Computed values

compound  method  remark  result
crystalline VC on a-ZrO₂  r2SCAN with HSE06 band edges  a learned potential made the glass; doubtful  Schottky barrier to the valence band 3.566 eV
crystalline Mo₃Y on a-ZrO₂  r2SCAN with HSE06 band edges  a learned potential made the glass; doubtful  Schottky barrier to the valence band 4.319 eV
Mo₃Hf on a-HfO₂  r2SCAN with HSE06 band edges  a learned potential made the glass; doubtful  Schottky barrier to the valence band 4.17 eV
GaIr on amorphous ZrO2  r2SCAN with HSE06 band edges  a learned potential made the glass; doubtful  Schottky barrier to the valence band 3.626 eV
Mn on a-SiO₂  r2SCAN with HSE06 band edges  a learned potential made the glass; doubtful  Schottky barrier to the valence band 4.996 eV
Ga₀.₇₅Al₀.₂₅N(0001)/a-Si₃N₄ interface  r2SCAN with dielectric-dependent hybrid r2SCAN band edges  this method missed its lab check  valence band offset ΔE_v (positive if lower in Si₃N₄) -0.89 eV; internal photoemission barrier 5.70 eV
Al3Sn on amorphous HfSiO4  r2SCAN with HSE06 band edges  a learned potential made the glass; doubtful  Schottky barrier to the valence band 4.767 eV
Pm-3m FeNi3(100) on Pm-3m CsPbF3(100)  r2SCAN+rVV10 with HSE06 band edges  this method failed a lab check: a barrier's change between two metals on one substrate  Schottky barrier to the valence band 1.27 eV
Ta3Rh on amorphous HfO2  r2SCAN with HSE06 band edges  a learned potential made the glass; doubtful  Schottky barrier to the valence band 4.011 eV
InTl on a-HfO₂  r2SCAN with HSE06 band edges  a learned potential made the glass; doubtful  Schottky barrier to the valence band 3.926 eV
BiSb on a-HfO₂  r2SCAN with HSE06 band edges  a learned potential made the glass; doubtful  Schottky barrier to the valence band 3.384 eV
crystalline AgPt on amorphous Al2O3 with 7 O/nm² between them  r2SCAN with HSE06 band edges  a learned potential made the glass; doubtful  Schottky barrier to the valence band 1.927 eV
LaMg₂(110) (Fd3̄m)/Bi₄Si₃O₁₂(110) (I4̄3d) interface  r2SCAN+rVV10 with HSE06 band edges  this method failed a lab check: a barrier's change between two metals on one substrate  Schottky barrier to the valence band 3.30 eV
GaN/a-Nb₀.₉Mg₀.₁O₂.₃₅ interface  r2SCAN with hybrid band edges  a learned potential made the glass  valence band offset ΔE_v (positive if lower in Nb₀.₉Mg₀.₁O₂.₃₅) 1.209 eV
Ni on a-Al₂O₃  r2SCAN with HSE06 band edges  a learned potential made the glass; doubtful  Schottky barrier to the valence band 3.826 eV
crystalline Ti₃Ag on a-HfO₂, with 2 interfacial O atoms per nm²  r2SCAN with HSE06 band edges  a learned potential made the glass; doubtful  Schottky barrier to the valence band 4.31 eV